Calculated properties

HSE03 gives the orthorhombic Sn3Nb2 (010) surface (#64) (10.1 Å thin film) a workfunction of 4.84 eV. r2SCAN-L predicts that the cubic InAuSb (110) surface (#216) (11.8 Å thin film) has a workfunction of 4.32 eV.